r2SCAN+rVV10 run on amorphous Al₂O₃ (7.2 F nm⁻²), ligand transfer F* + SiCl2(CH3)2 → Cl* + SiFCl(CH3)2, which hands Cl to a top Al atom (originally bonded to 2 O and 2 F), 1.11 nm² surface cell (remark: one patch of a glass that a learned potential made; the surface is metastable, as it has a lower form) finished: Cl-Al distance at the transition state (a bond that the reaction forms) = 2.34 Å, Si-F distance at the transition state (a bond that the reaction forms) = 2.12 Å, Si-Cl distance at the transition state (a bond that the reaction breaks) = 2.24 Å, F-Al distance at the transition state (a bond that the reaction breaks) = 1.76 Å, lower bound on the transition state's imaginary frequency = 87 cm-1